First-principles data

formula  space group  system  method  remark  result
weberite-type La<sub>3</sub>TaO<sub>7</sub>  -  -  WC  doubtful: it includes the strain energy of another functional's geometry  formation energy -3.41 eV per atom
Ta2TiVSi8  Cm  -  PET-MAD-S 1.6 (machine-learned potential)  -  volume 14.0 Å³ per atom
tetragonal PbTiO<sub>3</sub>  P4mm, tetragonal  silver substitutional on lead (Ag<sub>Pb</sub>), doped with 25% silver  DFT-PBE  -  lattice constant a 3.789 Å; lattice constant c 4.798 Å; change in volume per atom -1.983 %
ordered W<sub>0.75</sub>Mo<sub>0.25</sub>Se<sub>2</sub>  Pmm2, orthorhombic  sulfur substitutional on selenium (S<sub>Se</sub>) (site 3 of 4), on 1 of 16 sublattice sites  GFN1-xTB (tight binding)  -  computed widest gap near the Fermi level 1.207 eV; computed gap between filled and empty levels 1.207 eV